rev-vdW-DF2 run on SbS2 (space group C2/m), started as C2/m finished: calculated bandgap = 0.93 eV
rev-vdW-DF2 run on HfZr2VSe8 (space group P2/m) finished: magnetization M = 0.10 Bohr magnetons per atom